compound, theory, ΔHr at 298 K [eV]
reaction Mo(N(CH3)2)4(g) → Mo(s) + 4 HCN(g) + 4 H2(g) + 4 CH3(g), CCSD(T) with measured sublimation enthalpies, 10.07